When Ag2CuSnS4 (space group I-42m) is calculated with r2SCAN+D3(BJ), the density of states within about 0.2 eV of the Fermi level is 0.613 states/eV per atom.
When Y3C2 (space group R-3m) (at the lattice parameters of Y3O2) is calculated with OFR2, the density of states within about 0.2 eV of the Fermi level is 0.522 states/eV per atom.
When NbAg3 (space group P4/nmm) is calculated with M06-SX, the density of states within about 0.2 eV of the Fermi level is 0.335 states/eV per atom.
We ran DFT (PBEsol) on MoInOF2 (space group P4/mmm) and found that its density of states within about 0.2 eV of the Fermi level is 0.562 states/eV per atom.
We ran DFT (PBEsol) on Au2Ag3 (space group R-3m) and found that its density of states within about 0.2 eV of the Fermi level is 0.265 states/eV per atom.
We ran DFT (r2SCAN) on ordered YAs0.5Sb0.5 (space group R-3m) and found that its density of states within about 0.2 eV of the Fermi level is 0.111 states/eV per atom.
When Cu2AuAl (space group P4/mmm) (at the lattice parameters of Pd2AuAl) is calculated with SOGGA, the density of states within about 0.2 eV of the Fermi level is 0.279 states/eV per atom, the mean Fermi velocity is 8.868 10⁵ m/s, the elastic constant C11 is 139.0 GPa, the elastic constant C12 is 76.35 GPa, the elastic constant C13 is 96.59 GPa and the elastic constant C33 is 86.13 GPa.
We ran DFT (PBEsol) on Ta7Mo (space group P4/mmm) (+1% (001) biaxial strain) and found that its density of states within about 0.2 eV of the Fermi level is 1.231 states/eV per atom and its mean in-plane stress, positive in tension is 2.591 GPa.
When YPt2Ge2 (space group P4/nmm) is calculated with r2SCAN-L, the density of states within about 0.2 eV of the Fermi level is 0.543 states/eV per atom.
We ran SCAN+rVV10 on Nb8Pd (space group Fmmm) and found that its density of states within about 0.2 eV of the Fermi level is 0.882 states/eV per atom.
We ran hybrid DFT (HSE06) on AuNiSn (space group P-62m) (+1.6% (11-20) biaxial strain) and found that its density of states within about 0.2 eV of the Fermi level is 0.415 states/eV per atom.
When Hf4Mn (space group Ibam) is calculated with rMS-RPBEl, the density of states within about 0.2 eV of the Fermi level is 1.095 states/eV per atom, the spin polarisation near the Fermi level is -8.26 % and the largest spin moment on one atom is 1.398 μB.